| Compound | System | Method | Remark | Energy of the +2/+1 transition level relative to the valence-band edge of ZnO [eV] | Energy of the +1/0 transition level relative to the valence-band edge of ZnO [eV] |
|---|---|---|---|---|---|
| an O vacancy near the interface of amorphous Al2O3 on ZnO(11-20) | 0.6 Å into the ZnO from interface 2, at a site bonded to 1 Al + 3 Zn | HISS | one site in one model; a metastable level in HSE06; the same calculation in HSE06 missed its lab check | 3.35 | 2.96 |